Relaxed structures from a DFT study of SiF2 adsorbed on Mo/Si-terminated tetragonal MoSi2(110)

They can include metastable forms and reference structures, such as a clean host or a free molecule. Learned potentials proposed many of the starting structures, and made any amorphous part.

A slab (F2Mo28Si57), relaxed in rev-vdW-DF2 with the first 42 atoms held:
87
Lattice="12.0174 0 0 -6.0044 10.4182 0 0 0 22.5" pbc="T T F"
Si 10.746 0.245 6
Mo 8.155 0.744 6
Si 5.564 1.243 6
Si 3.021 1.733 6
Mo 0.43 2.232 6
Si 9.857 2.732 6
Si 7.314 3.222 6
Mo 4.723 3.721 6
Si 2.132 4.22 6
Si -0.411 4.71 6
Mo -3.002 5.209 6
Si 6.424 5.708 6
Si 3.881 6.198 6
Mo 1.29 6.697 6
Si -1.301 7.197 6
Si -3.844 7.686 6
Mo 5.583 8.186 6
Si 2.992 8.685 6
Si 0.449 9.175 6
Mo -2.142 9.674 6
Si -4.733 10.173 6
Mo 0 0 8.274
Si 9.426 0.499 8.274
Si 6.884 0.989 8.274
Mo 4.293 1.488 8.274
Si 1.702 1.988 8.274
Si -0.841 2.477 8.274
Mo 8.585 2.977 8.274
Si 5.994 3.476 8.274
Si 3.451 3.966 8.274
Mo 0.86 4.465 8.274
Si -1.731 4.964 8.274
Si 7.744 5.454 8.274
Mo 5.153 5.953 8.274
Si 2.562 6.452 8.274
Si 0.019 6.942 8.274
Mo -2.572 7.441 8.274
Si 6.854 7.941 8.274
Si 4.312 8.431 8.274
Mo 1.721 8.93 8.274
Si -0.871 9.429 8.274
Si -3.413 9.919 8.274
Mo 8.155 0.746 10.515
Mo 0.431 2.232 10.512
Mo 4.722 3.72 10.515
Mo -2.999 5.223 10.546
Mo 1.297 6.697 10.513
Mo 5.576 8.188 10.513
Mo -2.145 9.661 10.538
Si 10.745 0.247 10.568
Si 5.564 1.242 10.57
Si 3.021 1.731 10.568
Si 9.858 2.733 10.568
Si 7.312 3.222 10.57
Si 2.134 4.217 10.567
Si -0.406 4.71 10.57
Si 6.419 5.71 10.569
Si 3.88 6.197 10.568
Si -1.282 7.194 10.553
Si -3.862 7.69 10.552
Si 2.992 8.687 10.568
Si 0.451 9.176 10.575
Si -4.735 10.174 10.575
Mo 12.013 0.004 12.724
Mo 4.29 1.481 12.722
Mo 8.588 2.983 12.722
Mo 0.866 4.463 12.721
Mo 5.151 5.953 12.721
Mo -2.573 7.438 12.746
Mo 1.723 8.934 12.723
Si 9.399 0.504 12.822
Si 6.917 0.989 12.827
Si 1.677 1.989 12.818
Si -0.812 2.471 12.819
Si 5.957 3.47 12.829
Si 3.477 3.963 12.823
Si -1.733 4.938 12.835
Si 7.738 5.427 12.829
Si 2.538 6.458 12.826
Si 0.056 6.939 12.83
Si 6.82 7.95 12.829
Si 4.335 8.426 12.822
Si -0.892 9.439 12.849
Si -3.393 9.92 12.854
Si -2.655 6.966 15.063
F -1.489 6.463 16.057
F -3.921 6.912 16.06

A slab (F2Mo28Si57), relaxed in rev-vdW-DF2 with the first 42 atoms held:
87
Lattice="12.0174 0 0 -6.0044 10.4182 0 0 0 22.5" pbc="T T F"
Si 10.746 0.245 6
Mo 8.155 0.744 6
Si 5.564 1.243 6
Si 3.021 1.733 6
Mo 0.43 2.232 6
Si 9.857 2.732 6
Si 7.314 3.222 6
Mo 4.723 3.721 6
Si 2.132 4.22 6
Si -0.411 4.71 6
Mo -3.002 5.209 6
Si 6.424 5.708 6
Si 3.881 6.198 6
Mo 1.29 6.697 6
Si -1.301 7.197 6
Si -3.844 7.686 6
Mo 5.583 8.186 6
Si 2.992 8.685 6
Si 0.449 9.175 6
Mo -2.142 9.674 6
Si -4.733 10.173 6
Mo 0 0 8.274
Si 9.426 0.499 8.274
Si 6.884 0.989 8.274
Mo 4.293 1.488 8.274
Si 1.702 1.988 8.274
Si -0.841 2.477 8.274
Mo 8.585 2.977 8.274
Si 5.994 3.476 8.274
Si 3.451 3.966 8.274
Mo 0.86 4.465 8.274
Si -1.731 4.964 8.274
Si 7.744 5.454 8.274
Mo 5.153 5.953 8.274
Si 2.562 6.452 8.274
Si 0.019 6.942 8.274
Mo -2.572 7.441 8.274
Si 6.854 7.941 8.274
Si 4.312 8.431 8.274
Mo 1.721 8.93 8.274
Si -0.871 9.429 8.274
Si -3.413 9.919 8.274
Mo 8.148 0.745 10.513
Mo 0.427 2.219 10.546
Mo 4.723 3.722 10.515
Mo -3.003 5.209 10.512
Mo 1.291 6.695 10.515
Mo 5.586 8.198 10.538
Mo -2.136 9.672 10.513
Si 10.727 0.248 10.553
Si 5.566 1.245 10.568
Si 3.026 1.732 10.569
Si 9.851 2.731 10.57
Si 7.311 3.225 10.567
Si 2.133 4.22 10.57
Si -0.413 4.709 10.568
Si 6.424 5.711 10.568
Si 3.882 6.199 10.57
Si -1.3 7.194 10.568
Si -3.842 7.686 10.575
Si 2.99 8.683 10.575
Si 0.449 9.172 10.568
Si -4.714 10.169 10.552
Mo 0.001 0.004 12.746
Mo 4.294 1.488 12.721
Mo 8.58 2.978 12.721
Mo 0.858 4.459 12.722
Mo 5.156 5.961 12.722
Mo -2.567 7.437 12.724
Mo 1.718 8.926 12.723
Si 9.39 0.503 12.83
Si 6.908 0.983 12.826
Si 1.708 2.015 12.829
Si -0.839 2.504 12.835
Si 5.968 3.479 12.823
Si 3.488 3.971 12.829
Si -1.76 4.971 12.82
Si 7.769 5.453 12.818
Si 2.529 6.453 12.826
Si 0.046 6.937 12.822
Si 4.333 8.42 12.849
Si -0.894 9.434 12.823
Si -3.378 9.91 12.829
Si 6.834 7.94 12.854
Si 0.084 0.477 15.063
F 1.349 0.525 16.061
F 10.937 0.984 16.056

A slab (F2Mo28Si57), relaxed in rev-vdW-DF2 with the first 42 atoms held:
87
Lattice="12.0174 0 0 -6.0044 10.4182 0 0 0 22.5" pbc="T T F"
Si 10.746 0.245 6
Mo 8.155 0.744 6
Si 5.564 1.243 6
Si 3.021 1.733 6
Mo 0.43 2.232 6
Si 9.857 2.732 6
Si 7.314 3.222 6
Mo 4.723 3.721 6
Si 2.132 4.22 6
Si -0.411 4.71 6
Mo -3.002 5.209 6
Si 6.424 5.708 6
Si 3.881 6.198 6
Mo 1.29 6.697 6
Si -1.301 7.197 6
Si -3.844 7.686 6
Mo 5.583 8.186 6
Si 2.992 8.685 6
Si 0.449 9.175 6
Mo -2.142 9.674 6
Si -4.733 10.173 6
Mo 0 0 8.274
Si 9.426 0.499 8.274
Si 6.884 0.989 8.274
Mo 4.293 1.488 8.274
Si 1.702 1.988 8.274
Si -0.841 2.477 8.274
Mo 8.585 2.977 8.274
Si 5.994 3.476 8.274
Si 3.451 3.966 8.274
Mo 0.86 4.465 8.274
Si -1.731 4.964 8.274
Si 7.744 5.454 8.274
Mo 5.153 5.953 8.274
Si 2.562 6.452 8.274
Si 0.019 6.942 8.274
Mo -2.572 7.441 8.274
Si 6.854 7.941 8.274
Si 4.312 8.431 8.274
Mo 1.721 8.93 8.274
Si -0.871 9.429 8.274
Si -3.413 9.919 8.274
Mo 8.156 0.744 10.512
Mo 0.43 2.231 10.515
Mo 4.726 3.734 10.546
Mo -2.996 5.208 10.513
Mo 1.284 6.699 10.513
Mo 5.58 8.173 10.538
Mo -2.142 9.676 10.515
Si 10.746 0.242 10.569
Si 5.565 1.244 10.568
Si 3.02 1.734 10.57
Si 9.859 2.728 10.567
Si 7.319 3.222 10.57
Si 2.126 4.221 10.569
Si -0.413 4.708 10.569
Si 6.443 5.706 10.553
Si 3.863 6.202 10.552
Si -1.301 7.199 10.568
Si -3.841 7.688 10.575
Si 2.99 8.685 10.575
Si 0.448 9.177 10.568
Si -4.733 10.172 10.57
Mo 4.295 1.494 12.722
Mo 8.59 2.975 12.721
Mo 0.858 4.465 12.722
Mo 5.152 5.95 12.747
Mo -2.57 7.445 12.723
Mo 1.716 8.934 12.724
Mo 6.01 10.41 12.722
Si 9.402 0.5 12.818
Si 6.913 0.983 12.82
Si 1.665 1.982 12.829
Si -0.816 2.474 12.823
Si 5.991 3.45 12.836
Si 3.445 3.939 12.828
Si -1.755 4.97 12.826
Si 7.781 5.45 12.83
Si 2.527 6.462 12.829
Si 0.042 6.937 12.823
Si 6.833 7.951 12.849
Si -0.898 9.434 12.822
Si -3.381 9.918 12.826
Si 4.332 8.432 12.854
Si 5.072 5.479 15.064
F 6.243 4.988 16.058
F 3.808 5.417 16.063

A slab (F2Mo28Si57), relaxed in rev-vdW-DF2 with the first 42 atoms held:
87
Lattice="12.0174 0 0 -6.0044 10.4182 0 0 0 22.5" pbc="T T F"
Si 10.746 0.245 6
Mo 8.155 0.744 6
Si 5.564 1.243 6
Si 3.021 1.733 6
Mo 0.43 2.232 6
Si 9.857 2.732 6
Si 7.314 3.222 6
Mo 4.723 3.721 6
Si 2.132 4.22 6
Si -0.411 4.71 6
Mo -3.002 5.209 6
Si 6.424 5.708 6
Si 3.881 6.198 6
Mo 1.29 6.697 6
Si -1.301 7.197 6
Si -3.844 7.686 6
Mo 5.583 8.186 6
Si 2.992 8.685 6
Si 0.449 9.175 6
Mo -2.142 9.674 6
Si -4.733 10.173 6
Mo 0 0 8.274
Si 9.426 0.499 8.274
Si 6.884 0.989 8.274
Mo 4.293 1.488 8.274
Si 1.702 1.988 8.274
Si -0.841 2.477 8.274
Mo 8.585 2.977 8.274
Si 5.994 3.476 8.274
Si 3.451 3.966 8.274
Mo 0.86 4.465 8.274
Si -1.731 4.964 8.274
Si 7.744 5.454 8.274
Mo 5.153 5.953 8.274
Si 2.562 6.452 8.274
Si 0.019 6.942 8.274
Mo -2.572 7.441 8.274
Si 6.854 7.941 8.274
Si 4.312 8.431 8.274
Mo 1.721 8.93 8.274
Si -0.871 9.429 8.274
Si -3.413 9.919 8.274
Mo 8.152 0.731 10.538
Mo 0.43 2.235 10.515
Mo 4.723 3.721 10.512
Mo -3.002 5.208 10.515
Mo 1.294 6.711 10.546
Mo 5.59 8.185 10.513
Mo -2.148 9.676 10.513
Si 10.748 0.246 10.575
Si 5.562 1.244 10.575
Si 3.02 1.736 10.567
Si 9.856 2.731 10.57
Si 7.314 3.219 10.568
Si 2.133 4.221 10.568
Si -0.413 4.71 10.57
Si 6.427 5.705 10.567
Si 3.887 6.199 10.569
Si -1.306 7.198 10.569
Si -3.845 7.685 10.568
Si 3.011 8.682 10.553
Si 0.43 9.179 10.553
Si -4.733 10.176 10.568
Mo 0.002 0.004 12.723
Mo 4.288 1.492 12.724
Mo 8.583 2.969 12.722
Mo 0.863 4.471 12.722
Mo 5.158 5.952 12.721
Mo -2.574 7.442 12.721
Mo 1.72 8.926 12.747
Si 9.405 0.509 12.849
Si 1.674 1.993 12.822
Si -0.808 2.477 12.826
Si 5.969 3.477 12.818
Si 3.481 3.959 12.82
Si -1.768 4.959 12.829
Si 7.77 5.451 12.823
Si 2.56 6.426 12.835
Si 0.013 6.915 12.83
Si 6.831 7.947 12.826
Si 4.348 8.427 12.83
Si -0.905 9.438 12.829
Si -3.39 9.914 12.822
Si 6.905 0.99 12.854
Si 1.632 8.448 15.062
F 2.794 7.932 16.054
F 0.367 8.403 16.061

A slab (F2Mo28Si57), relaxed in rev-vdW-DF2 with the first 42 atoms held:
87
Lattice="12.0174 0 0 -6.0044 10.4182 0 0 0 22.5" pbc="T T F"
Si 10.746 0.245 6
Mo 8.155 0.744 6
Si 5.564 1.243 6
Si 3.021 1.733 6
Mo 0.43 2.232 6
Si 9.857 2.732 6
Si 7.314 3.222 6
Mo 4.723 3.721 6
Si 2.132 4.22 6
Si -0.411 4.71 6
Mo -3.002 5.209 6
Si 6.424 5.708 6
Si 3.881 6.198 6
Mo 1.29 6.697 6
Si -1.301 7.197 6
Si -3.844 7.686 6
Mo 5.583 8.186 6
Si 2.992 8.685 6
Si 0.449 9.175 6
Mo -2.142 9.674 6
Si -4.733 10.173 6
Mo 0 0 8.274
Si 9.426 0.499 8.274
Si 6.884 0.989 8.274
Mo 4.293 1.488 8.274
Si 1.702 1.988 8.274
Si -0.841 2.477 8.274
Mo 8.585 2.977 8.274
Si 5.994 3.476 8.274
Si 3.451 3.966 8.274
Mo 0.86 4.465 8.274
Si -1.731 4.964 8.274
Si 7.744 5.454 8.274
Mo 5.153 5.953 8.274
Si 2.562 6.452 8.274
Si 0.019 6.942 8.274
Mo -2.572 7.441 8.274
Si 6.854 7.941 8.274
Si 4.312 8.431 8.274
Mo 1.721 8.93 8.274
Si -0.871 9.429 8.274
Si -3.413 9.919 8.274
Mo 8.152 0.732 10.538
Mo 0.43 2.235 10.515
Mo 4.723 3.721 10.512
Mo -3.002 5.208 10.515
Mo 1.294 6.711 10.546
Mo 5.59 8.185 10.513
Mo -2.148 9.676 10.513
Si 10.748 0.246 10.575
Si 5.562 1.244 10.575
Si 3.02 1.736 10.568
Si 9.856 2.731 10.57
Si 7.314 3.219 10.568
Si 2.133 4.221 10.568
Si -0.413 4.71 10.57
Si 6.427 5.705 10.567
Si 3.887 6.199 10.57
Si -1.306 7.198 10.569
Si -3.845 7.685 10.568
Si 3.011 8.682 10.553
Si 0.431 9.178 10.552
Si -4.733 10.176 10.568
Mo 0.002 0.004 12.723
Mo 4.288 1.492 12.724
Mo 8.582 2.969 12.722
Mo 0.862 4.471 12.722
Mo 5.158 5.952 12.721
Mo -2.574 7.442 12.721
Mo 1.72 8.926 12.747
Si 9.405 0.509 12.849
Si 1.674 1.993 12.822
Si -0.808 2.477 12.826
Si 5.969 3.477 12.818
Si 3.481 3.959 12.82
Si -1.768 4.959 12.829
Si 7.769 5.451 12.823
Si 2.559 6.426 12.837
Si 0.012 6.915 12.828
Si 6.83 7.947 12.826
Si 4.348 8.427 12.829
Si -0.905 9.438 12.83
Si -3.39 9.914 12.822
Si 6.904 0.99 12.854
Si 1.648 8.45 15.063
F 2.829 7.983 16.056
F 0.385 8.355 16.061
